Simulation summary

r2SCAN meta-GGA run on monoclinic Ni4Hg3Sn3 intermetallic (space group P2/m, #10) (remark: doubtful: it includes the strain energy of another functional's geometry) finished: formation enthalpy = 0.03 eV/atom
HSE06 hybrid DFT run on BiSbSe2Te, sheet finished: calculated lowest direct band-gap energy E_dir = 1.591 eV